r²SCAN predicts that oxygen vacancy defect in a monoclinic-phase HfO₂(010) capacitor with top and bottom TiN(001) electrodes and 3.7 more oxygen atoms per nm² (site in the monoclinic-phase HfO₂ film with 3 Hf bonds, 4.7 Å from the electrode's outermost plane at interface 1, 9.4×10¹³ cm⁻²) (remark: one site in one model; the charge is unsure) has a formal charge state of the defect at the electrode's EF of 2 e. r²SCAN gives O_i in a TiN(001)/a-ZrO₂/TiN(001) stack with 5.2 extra O atoms/nm² (site 9.1 Å from the electrode's outer plane (interface 2, in a-ZrO₂), 8.6×10¹³ /cm²) (remark: one site in one model; the defect moves or rebonds away from this site) a formal charge state of the defect at the electrode's EF of -2 e, a number of electrons transferred from the defect to the electrode (Bader) of -0.65, a Bader charge of the O atom of -1.28 e and a nearest-neighbour distance of the O atom (O–Zr) of 1.97 Å. r²SCAN predicts that V_O in an Mo(110)/m-HfO₂(010)/Mo(110) stack (site in the monoclinic-phase HfO₂ film with 3 Hf bonds, 6.2 Å from the electrode's outermost plane at interface 1, 9.4×10¹³ cm⁻²) (remark: one site in one model; only metastable here; another charge is nearly as low) has a formal charge state of the defect at the electrode's EF of 1 e, a number of electrons transferred from the defect to the electrode (Bader) of 0.22 and a shortest distance across the vacancy, Hf-Hf of 3.52 Å. LAK gives interstitial H in a stack of amorphous HfO2 between W(110) electrodes with 6.2 more O per nm² (7.9 Å from the electrode's outer plane at interface 1, in the amorphous HfO2, 8.8×10¹³ per cm²) (remark: one site in one model) a formal charge state of the defect at the electrode's EF of -1 e, a number of electrons transferred from the defect to the electrode (Bader) of -0.41 and a Bader charge of the H atom of -0.57 e. r²SCAN gives H-for-O substitution in the Mo(110)/a-SiO₂/Mo(110) stack (excess O: 1.8 nm⁻²) (interface #1, 9.2 Å from the electrode's outermost atomic layer, in amorphous SiO₂, CN = 2 (Si), 8.9×10¹³/cm²) (remark: one site in one model) a formal charge state of the defect at the electrode's EF of 0.00 e, a number of electrons transferred from the defect to the electrode (Bader) of -0.03, a Bader charge of the H atom of -0.70 e and a nearest-neighbour distance of the H atom (H–Si) of 1.45 Å.